DFT results

Calculations on a C atom (bonded to 2 H and C, and to 2 W of the surface) of intact adsorbed C2H4 on uncovered (110) face of tungsten (coverage 0.88 per nm²) with r2SCAN+rVV10 yield a smallest bonded C–H distance of 1.09 Å, a maximum C–H bond length of 1.13 Å, a C-C bond distance of 1.51 Å, a length of the shortest bond from carbon to surface tungsten of 2.17 Å, a d_max(C–W_surf) of 2.47 Å and a height above the topmost non-hydrogen atom of the adsorbate-free surface of 1.9 Å.